DFT results

Formula	Case	Theory	Remark	Formation energy of the added O (relative to O2 at 0 K, uncorrected) [eV]
a shorted capacitor of polar (Pca21) Hf0.5Zr0.5O2 (111) between Ru(0001) electrodes	6 cation planes thick, ordered alloy, hcp Ru strained to fit the film, abrupt single-domain model, polarization counted from cubic fluorite, polarized from bottom to top, with one added O atom just above cation plane 5 from the bottom (by its place in the cubic fluorite), one per 45 Å², neutral cell	PBEsol on r2SCAN+rVV10 geometries	not checked against measurements	1.14